Calculated properties

When Ag2PdLiZr8 in I4/mmm is calculated with DFT (LDA) (remark: doubtful: it includes the strain energy of another functional's geometry), the energy of mixing from Zr4PdAg and Zr4LiAg in the P4/mmm structure is -12.73 meV/atom.